MnPb4 (Fmmm) | PBEsol+DMFT (remark: not the ground state) | long-time d-shell moment in the paramagnet (maximum over sites) 3.522 μ_B | largest unscreened (instantaneous) d-shell local moment 3.657 μ_B
Ni3Sb (P6_3/mmc) | PBEsol+DMFT | long-time d-shell moment in the paramagnet (maximum over sites) 0.087 μ_B | largest unscreened (instantaneous) d-shell local moment 0.975 μ_B | effective mass enhancement 1.510
FeTiO3 (Pnma), on the lattice of CdTiO3 | PBEsol+DMFT | long-time d-shell moment in the paramagnet (maximum over sites) 3.874 μ_B | largest unscreened (instantaneous) d-shell local moment 3.892 μ_B
Fe2Rh5Pd (I4/mmm) | PBEsol+DMFT | long-time d-shell moment in the paramagnet (maximum over sites) 2.664 μ_B | largest unscreened (instantaneous) d-shell local moment 2.893 μ_B
C4H12Br4CuN2 (C2/c), external pressure of 12 GPa | PBEsol+DMFT | long-time d-shell moment in the paramagnet (maximum over sites) 0.075 μ_B | largest unscreened (instantaneous) d-shell local moment 0.353 μ_B | effective mass enhancement 1.024
Mn2HgC (R-3m) | PBEsol+DMFT | long-time d-shell moment in the paramagnet (maximum over sites) 2.237 μ_B | largest unscreened (instantaneous) d-shell local moment 2.796 μ_B
Sr2Mn4GaSi3 (Amm2) | PBEsol+DMFT | long-time d-shell moment in the paramagnet (maximum over sites) 2.229 μ_B | largest unscreened (instantaneous) d-shell local moment 2.798 μ_B
Ru2IrO6 (P-3m1), (0001) plane strained biaxially by +1.6% | PBEsol+DMFT | long-time d-shell moment in the paramagnet (maximum over sites) 0.094 μ_B | largest unscreened (instantaneous) d-shell local moment 1.283 μ_B | effective mass enhancement 1.108